{"formula": "the gas-phase dissociative electron attachment e⁻ + SnH2Et2 → SnHEt2 + H⁻", "xc": "B2GP-PLYP-D3(BJ)//ωB97X-D3(BJ)", "remark": "not checked against measurements", "Eth (thermochemical, 0 K) [eV]": 2.63}